Computed values

When Cd4SeS3 (P-43m) is calculated with PET-MAD-S 1.6 (machine-learned potential), the Debye temperature Θ_D from the average sound velocity is 194.4 K.

When ordered Mo₀.₇₅W₀.₂₅Si₂ (#71) is calculated with GGA-PBEsol, the Debye temperature Θ_D from the average sound velocity is 711.3 K.

When Sr₂Hf₂Pb₂As (#9) is calculated with PET-OMAD-S (machine-learned potential), the Debye temperature Θ_D from the average sound velocity is 176.1 K.

When Y3ScIn4Al4N12 (P3m1) is calculated with SevenNet-0+D3(BJ) (machine-learned potential), the Debye temperature Θ_D from the average sound velocity is 504.3 K.

When CuAu-ordered AlGaAs2 (P-4m2) is calculated with MACE-MPA-0 (machine-learned potential), the Debye temperature Θ_D from the average sound velocity is 325.1 K.

We ran PET-MAD-S 1.6 (machine-learned potential) on Sc₂Al₃InN₆ (#12) and found that its Debye temperature Θ_D from the average sound velocity is 871.0 K.

We ran GGA-PBEsol on CuAu-ordered Al₀.₅Ga₀.₅N and found that its Debye temperature Θ_D from the average sound velocity is 725.1 K.

We ran GGA-PBEsol on Ba2ZrSnO6 (Fm-3m) and found that its Debye temperature Θ_D from the average sound velocity is 512.5 K.